At the r²SCAN level, Be2(BF4)F3 (space group C2) shows a crystal density of 2.14 g/cm^3, an E_hull (compound itself excluded from the hull) of 6 meV/atom and an atomisation energy per atom of 5.29 eV atom⁻¹.

According to r²SCAN, CeThN3 (space group C2/m) has a crystal density of 8.86 g/cm^3, an E_hull (compound itself excluded from the hull) of 63 meV/atom and an atomisation energy per atom of 6.39 eV atom⁻¹.

At the r²SCAN level, EuH4B2O2 (space group P1) shows a crystal density of 4.23 g/cm^3, an E_hull (compound itself excluded from the hull) of 71 meV/atom and an atomisation energy per atom of 4.59 eV atom⁻¹.

According to r²SCAN, caesium hexafluoroarsenate (CsAsF6) (space group F-43m) has a crystal density of 2.88 g/cm^3, an E_hull (compound itself excluded from the hull) of 28 meV/atom and an atomisation energy per atom of 3.74 eV atom⁻¹.

According to r²SCAN, Lu4BiO4Br (space group Cmmm) has a crystal density of 9.67 g/cm^3, an E_hull (compound itself excluded from the hull) of 15 meV/atom and an atomisation energy per atom of 6.27 eV atom⁻¹.

According to r²SCAN, Cs3Fe2S4 (space group P2/m) has a crystal density of 3.74 g/cm^3, an E_hull (compound itself excluded from the hull) of 26 meV/atom and an atomisation energy per atom of 3.69 eV atom⁻¹.

According to r²SCAN, YCuAl2 (space group R-3m) has a crystal density of 4.79 g/cm^3, an E_hull (compound itself excluded from the hull) of 19 meV/atom, an atomisation energy per atom of 4.30 eV atom⁻¹ and a total density of states (TDOS) at EF of 0.53 per eV per atom.

According to r²SCAN, TaBS4 (space group I41/a) has a crystal density of 5.65 g/cm^3, an E_hull (compound itself excluded from the hull) of 307 meV/atom and an atomisation energy per atom of 4.85 eV atom⁻¹.

At the r²SCAN level, AlCrO3 (space group R-3) shows a crystal density of 4.64 g/cm^3, an E_hull (compound itself excluded from the hull) of 16 meV/atom and an atomisation energy per atom of 5.98 eV atom⁻¹.

According to r²SCAN, EuMgSi (space group Pnma) has a crystal density of 4.76 g/cm^3, an E_hull (compound itself excluded from the hull) of -63 meV/atom, an atomisation energy per atom of 3.37 eV atom⁻¹ and a total density of states (TDOS) at EF of 0.44 per eV per atom.

According to PBE, GdCrF6 (space group Fm-3m) has a crystal density of 3.75 g/cm^3, an E_hull (compound itself excluded from the hull) of -4 meV/atom and an atomisation energy per atom of 5.20 eV atom⁻¹.

According to r²SCAN, half-Heusler TiPdSb has a crystal density of 7.60 g/cm^3, an E_hull (compound itself excluded from the hull) of 79 meV/atom, an atomisation energy per atom of 4.34 eV atom⁻¹ and a total density of states (TDOS) at EF of 0.74 per eV per atom.

According to r2SCAN+rVV10, LiTiP2S6 (space group C2) has a crystal density of 2.54 g/cm^3, an E_hull (compound itself excluded from the hull) of 16 meV/atom and an atomisation energy per atom of 4.06 eV atom⁻¹.

According to r²SCAN, NaCoF4 (space group P21/c) has a crystal density of 3.51 g/cm^3, an E_hull (compound itself excluded from the hull) of -27 meV/atom and an atomisation energy per atom of 4.05 eV atom⁻¹.

According to r²SCAN, LiMgPtP (space group F-43m) has a crystal density of 7.52 g/cm^3, an atomisation energy per atom of 3.70 eV atom⁻¹ and a total density of states (TDOS) at EF of 0.097 per eV per atom.

According to r2SCAN+rVV10, AlMoCl6 (space group P-31m) has a crystal density of 3.08 g/cm^3, an E_hull (compound itself excluded from the hull) of 2 meV/atom and an atomisation energy per atom of 3.76 eV atom⁻¹.

At the r²SCAN level, EuCr2B6 (space group Immm) shows a crystal density of 6.36 g/cm^3, an E_hull (compound itself excluded from the hull) of -1 meV/atom, an atomisation energy per atom of 5.62 eV atom⁻¹ and a total density of states (TDOS) at EF of 0.38 per eV per atom.

At the r2SCAN+rVV10 level, 3R-tantalum carbosulfide (space group R-3m) shows a crystal density of 9.12 g/cm^3, an E_hull (compound itself excluded from the hull) of -40 meV/atom, an atomisation energy per atom of 7.19 eV atom⁻¹ and a total density of states (TDOS) at EF of 0.27 per eV per atom.

At the r2SCAN+rVV10 level, Cu3ScS3 (space group R-3) shows a crystal density of 4.91 g/cm^3, an E_hull (compound itself excluded from the hull) of 8 meV/atom and an atomisation energy per atom of 4.64 eV atom⁻¹.

According to PBE, NbGa4 (space group P4/nmm) has a crystal density of 7.39 g/cm^3, an atomisation energy per atom of 3.73 eV atom⁻¹ and a total density of states (TDOS) at EF of 0.20 per eV per atom.

At the r2SCAN+U level, trivanadium pentoxide (V3O5) (space group Cmc21) shows a crystal density of 4.33 g/cm^3. Measurements on V3O5 (P2/c) find a density of 4.73 g/cm³.

According to r2SCAN+rVV10, BaSi3P4Se (space group I212121) has a crystal density of 3.59 g/cm^3, an E_hull (compound itself excluded from the hull) of 164 meV/atom and an atomisation energy per atom of 4.24 eV atom⁻¹.

According to r²SCAN, L10 VRh has a crystal density of 9.53 g/cm^3, an E_hull (compound itself excluded from the hull) of 43 meV/atom, an atomisation energy per atom of 5.46 eV atom⁻¹ and a total density of states (TDOS) at EF of 1.04 per eV per atom.

At the r2SCAN+rVV10 level, LaCuPt2Se4 (space group P42/mmc) shows a crystal density of 8.68 g/cm^3, an atomisation energy per atom of 4.79 eV atom⁻¹ and a total density of states (TDOS) at EF of 0.244 per eV per atom.

At the r²SCAN level, HfMn6Ga6 (space group Amm2) shows a crystal density of 7.83 g/cm^3, an atomisation energy per atom of 3.51 eV atom⁻¹ and a total density of states (TDOS) at EF of 0.525 per eV per atom.

At the r²SCAN level, Y2Mn2Fe15 (space group R-3m) shows a crystal density of 7.03 g/cm^3, an E_hull (compound itself excluded from the hull) of 50 meV/atom, an atomisation energy per atom of 4.42 eV atom⁻¹ and a total density of states (TDOS) at EF of 0.72 per eV per atom.

At the PBE level, CeCoSi2 (space group Cmcm) shows a crystal density of 6.31 g/cm^3, an atomisation energy per atom of 5.41 eV atom⁻¹ and a total density of states (TDOS) at EF of 0.89 per eV per atom.

According to PBEsol, ZnHfN2 (space group P3m1) has a crystal density of 9.50 g/cm^3.

At the r²SCAN level, LuSc2Hf6 (space group C2/m) shows a crystal density of 10.61 g/cm^3, an E_hull (compound itself excluded from the hull) of 32 meV/atom, an atomisation energy per atom of 5.59 eV atom⁻¹ and a total density of states (TDOS) at EF of 0.82 per eV per atom.

According to r²SCAN, Lu4Ta3Os9 (space group Pm-3m) has a crystal density of 18.24 g/cm^3, an atomisation energy per atom of 7.38 eV atom⁻¹ and a total density of states (TDOS) at EF of 0.31 per eV per atom.

According to r²SCAN, Rb2Co3S4 (space group Ibam) has a crystal density of 3.85 g/cm^3, an E_hull (compound itself excluded from the hull) of -48 meV/atom and an atomisation energy per atom of 3.90 eV atom⁻¹.

At the r2SCAN+rVV10 level, Cs3F (space group Pm-3m) shows a crystal density of 3.11 g/cm^3, an E_hull (compound itself excluded from the hull) of 102 meV/atom, an atomisation energy per atom of 2.16 eV atom⁻¹ and a total density of states (TDOS) at EF of 0.41 per eV per atom.